DFT results

rev-vdW-DF2 gives the band of the umbrella of CH3 bonded to N (one mode per cell) at the reacting site after the step (O)2Hf(NEtMe)2* + H2O → (O)2Hf(NEtMe)(OH)* + HNEtMe (earlier: Hf(NEtMe)4 binds at O-H and loses NEtMe as HNEtMe, then the grafted group loses NEtMe as HNEtMe to another O-H) on amorphous SiO₂ slab bearing 4.1 OH per square nanometer of surface (1.5 nm² cell) (remark: not checked against measurements; one small patch, and a learned potential made the glass; the product may have lower forms) a surface-normal component of the infrared intensity per cell of 0.1 km/mol.
harmonic transition-state theory on RPBE//rev-vdW-DF2 predicts that the reaction SiF4* → SiF3* + F* on Ru/Si-terminated CsCl-type RuSi(110) precovered with 12.3 F per nm² (0.97 nm² cell) (remark: the layer has a lower arrangement that the search missed; the surface itself rearranges; counts from the reactant's rearranged layer; may include a further rebuilding of the surface) has a log10 of the reactive sticking coefficient at 300 °C, neglecting site blocking by the layer of -30.2.
DFT-HSE06 predicts that a Mnᵢ center in ferroelectric orthorhombic HfO₂ (remark: a lower state may be missing; less sure for a partly filled d or f shell; the host's gap may be too narrow; this method missed its lab check) has a (+4/+3) thermodynamic transition level above the valence band edge of 1.66 eV, a (+4/+3) thermodynamic transition level below the conduction band edge of 4.43 eV, a (+3/+2) thermodynamic transition level above the valence band edge of 2.44 eV, a (+3/+2) thermodynamic transition level below the conduction band edge of 3.66 eV, a (+2/+1) thermodynamic transition level above the valence band edge of 3.77 eV and a (+2/+1) thermodynamic transition level below the conduction band edge of 2.32 eV.
ωB97M-V/SMD//B3LYP-D4 predicts that the SiH(OSiH₃)₂–OSiH₃ + HF₂⁻ reaction in water (Si–O cleavage, cluster model of HSQ) (3 further explicit waters, etchant at 1 mol/L, associative path) (remark: this method missed its lab check; the change with temperature is unreliable) has an overall free-energy barrier ΔG‡ (80 °C, largest climb from the reactants or any earlier minimum) of 63.0 kJ/mol and a log10 k (Eyring, per bond, k in s⁻¹, 80 °C, 1 M etchant) of 3.6.